CaPdCl4 (P-421m) by r2SCAN+rVV10 -> magnetization M 0.00 μB per atom
holmium rhodium silicide HoRh2Si2 (I4/mmm) by r²SCAN (remark: 4f moments left out) -> magnetization M 0.00 μB per atom
holmium nickel germanide Ho3NiGe2 (Pnma) by r²SCAN (remark: 4f moments left out) -> magnetization M 0.14 μB per atom
TlIO4 (I41/a) by r²SCAN -> magnetization M 0.00 μB per atom
Y3Ir2PdSn3 intermetallic (P-62m) by r²SCAN -> magnetization M 0.00 μB per atom
lithium iron oxide Li3Fe2O5 (P-1) by r2SCAN+U -> magnetization M 0.40 μB per atom
lithium cobalt sulfide Li2CoS2 (F-43m) by r²SCAN -> magnetization M 0.00 μB per atom
MgTiCu2 intermetallic (Fm-3m) by r²SCAN -> magnetization M 0.00 μB per atom